Computed values

LAK run on orthorhombic Pd3Mg (Cmmm, #65) (remark: doubtful: the average over energy may be far from the value at the Fermi level itself, and can even change the other way) finished: electronic density of states near the Fermi level (within about 0.2 eV) = 0.567 states/eV per atom, mean Fermi velocity ⟨vF⟩ = 4.765 10⁵ m/s
DFT (PBEsol) run on orthorhombic NiCrF4 (Cmmm, #65) (remark: not the ground state) finished: ΔHf = -1.9 eV/atom
SevenNet-l3i5 (machine-learned potential) run on orthorhombic HgCaF4 (Cmmm, #65) finished: ΔHf = -2.7 eV/atom
PBEsol+U run on orthorhombic CuAuRb2O4 (Amm2, #38) finished: theoretical Eg = 0.8 eV
PBE+D3(BJ) run on monoclinic Mo4SSe7 (Pm, #6), +1.5% equibiaxial strain in (001) finished: theoretical Eg = 0.7 eV
PW91 run on orthorhombic NiPtMn2 (Pmmm, #47), +1.5% equibiaxial strain in (001) (remark: doubtful) finished: electronic density of states near the Fermi level (within about 0.2 eV) = 1.323 states/eV per atom, mean Fermi velocity ⟨vF⟩ = 2.147 10⁵ m/s
DFT-LDA run on tetragonal Zn3Ge2 (P4/mbm, #127), pressurized to 16 GPa finished: electronic density of states near the Fermi level (within about 0.2 eV) = 0.322 states/eV per atom
PBE+D3(BJ) run on trigonal ReSeTe (P-3m1, #164) finished: crystal density = 10.18 g/cm3, ⟨dNN⟩ = 2.581 angstrom, cell parameter a = 3.330 angstrom, ⟨d⟩ from the Re site to its 6 NNs = 2.624 angstrom
MACE-MPA-0 (machine-learned potential) run on cubic Na4Br3Cl (Pm-3m, #221), +1% equibiaxial strain in (001) finished: cell volume per atom = 27 Å³ per atom
rVV10 run on GeZnO2 (P21/m) finished: conduction-band effective mass = 0.58 m_e
PET-MAD-S 1.6 (machine-learned potential) run on Sc3GaN4 (Pm) finished: lowest zone-center optical phonon frequency (negative if imaginary) = 95.62 cm-1
DFT (PBEsol) run on monoclinic AlGaO3 (P2_1, #4), +0.75% uniaxial strain parallel to [100] finished: conduction-band effective mass = 0.41 m_e
r²SCAN+D3(BJ) run on orthorhombic Sn5ZnP2BiAs (Amm2, #38) finished: electronic density of states near the Fermi level (within about 0.2 eV) = 0.399 states/eV per atom
DFT (r2SCAN) run on Ruddlesden–Popper Ti2Sr3O7 finished: conduction-band effective mass = 0.65 m_e
DFT (PBE) run on Zr4PtZn (C2/m) finished: electronic density of states near the Fermi level (within about 0.2 eV) = 0.698 states/eV per atom
DFT (PBEsol) run on hexagonal TlGaBi2O6 (P-6m2, #187) finished: ΔHf = -1.2 eV/atom
TPSS run on PtPdNi2Ge4 (Pm), +1% biaxial strain in the (001) plane finished: theoretical Eg = 0.0 eV
DFT-LDA run on tetragonal ZnCd2Te3 (I-4m2, #119) (remark: without LO-TO splitting) finished: top zone-centre optical mode = 188 cm-1
DFT (PBEsol) run on hexagonal Pt6MoNb (P-6m2, #187), -1% uniaxial strain parallel to [0001] finished: cell volume per atom = 15 Å³ per atom
PET-OMat-S (machine-learned potential) run on Li2Al4PtNi (R-3m) finished: lowest zone-center optical phonon frequency (negative if imaginary) = 99.37 cm-1
DFT (PBE) run on hexagonal MoZrN2 (P-6m2, #187), +1.5% equibiaxial strain in (0001) finished: electronic density of states near the Fermi level (within about 0.2 eV) = 0.262 states/eV per atom, mean Fermi velocity ⟨vF⟩ = 2.165 10⁵ m/s, strain energy per atom = 8.147 meV atom⁻¹, mean biaxial stress (tension positive) = 7.867 GPa
DFT (r2SCAN) run on Ba2Zn3As2O2 (I4/mmm) (remark: doubtful: it includes the strain energy of another functional's geometry) finished: ΔHf = -1.5 eV/atom
DFT-LDA run on rhombohedral bismuth sulphide (R-3m, #166) finished: theoretical min. direct gap = 0.418 eV [observed: Bi2S3 (Pnma): smallest direct gap 1.7 eV (electrodeposited film)]
DFT (PBEsol) run on Co5Pt2SiGe3 (P-6m2), at 6 GPa finished: cell parameter a = 3.959 angstrom, unit cell dimension c = 10.44 angstrom, crystal density = 10.91 g/cm3, ⟨dNN⟩ = 2.343 angstrom, ⟨d⟩ from the Pt site to its 11 NNs = 2.580 angstrom
PBE+U run on Cs3LaV2O8 (P21/m) finished: highest spin magnetic moment among all atomic sites = 0.000 μ_B
DFT (PBEsol) run on NbP (I41md), +0.75% biaxial strain in the (110) plane finished: cell volume per atom = 16 Å³ per atom
WC run on tetragonal Lu2PN (P4/mmm, #123) finished: electronic density of states near the Fermi level (within about 0.2 eV) = 0.075 states/eV per atom
DFT (PBEsol) run on monoclinic Nb2ZrHfO8 (Pm, #6) finished: cell volume per atom = 11 Å³ per atom
DFT (r2SCAN) run on monoclinic In5Ag4Au3 (Cm, #8), -1.5% equibiaxial strain in (010) (remark: doubtful) finished: strain energy per atom = 4.299 meV atom⁻¹
DFT (PBEsol) run on HfTi8 (Amm2), -1% biaxial strain in the (001) plane finished: electronic density of states near the Fermi level (within about 0.2 eV) = 0.963 states/eV per atom, strain energy per atom = 3.075 meV atom⁻¹, mean biaxial stress (tension positive) = -2.411 GPa
DFT (PBE) run on orthorhombic GeSi3O8 (Cmmm, #65) finished: orientationally averaged effective hole mass (harmonic average) = 1.299 m_e
hybrid DFT (HSE06) run on CuAu-type GaInP2 finished: theoretical Eg = 1.7 eV [observed: GaInP2 (phase not stated): band gap 1.8 eV]